Calculated properties

## Cu3Au-type MnNi$_{3}$, transition: Curie
r²SCAN linear response, Monte Carlo results
T$_{C}$ (linear response): 1527 K
experiment: Curie temperature 743 K (ordered alloy)